r²SCAN+rVV10 predicts that melt-quenched amorphous Zn22.7Ga16.6Si4.4O56.3 (remark: a learned potential made the glass) has an amorphous limit of thermal conductivity (Cahill–Pohl) at room temperature of 0.98 W/m·K, a high-temperature amorphous limit of thermal conductivity (Cahill–Pohl) of 1.1 W/m·K, a longitudinal acoustic (LA) sound velocity v_LA of 5.16 km/s and a transverse speed of sound of 2.65 km/s.